First-principles data

formula & space group & case & theory & remark & result \\
\hline
ZrB$_{2}$ & No. 191 & solute Mn atoms, rich limits set by the pure elements or spontaneous vacancies, ignoring other compounds & r²SCAN & this method missed its lab check; may not be converged with the cell's size; this route is in doubt & equilibrium activation energy for diffusion by the Zr vacancy mechanism, relative to its most stable site (Zr-rich limit) 10.30 eV; equilibrium activation energy Q for diffusion via Zr vacancies in the B-rich limit, measured from its lowest-energy site 7.10 eV \\
ZrC & Fm-3m & dissolved Sc, rich limits set by the pure elements or spontaneous vacancies, ignoring other compounds & r²SCAN & this method missed its lab check; this route is in doubt & equilibrium activation energy for diffusion by the Zr vacancy mechanism, relative to its most stable site (Zr-rich limit) 11.96 eV; equilibrium activation energy Q for diffusion via Zr vacancies in the C-rich limit, measured from its lowest-energy site 10.81 eV \\